Calculated properties

Crystal & System & Method & Remark & Energy change on adsorption of the intact molecule (negative if bound) [eV] \\
\hline
methylated amorphous SiO2 (a model of SiOCH), with 2.8 Si-CH3 and 1.4 OH per nm², carrying the product of O-H* + Ru(C6H6)(chd) → O-Ru(C6H6)(chd·H)* & H2 adsorbed, 1.45 nm² cell & rev-vdW-DF2//r2SCAN+rVV10 & not checked against measurements; one patch of a glass that a learned potential made; the slab may have a lower form & -0.07 \\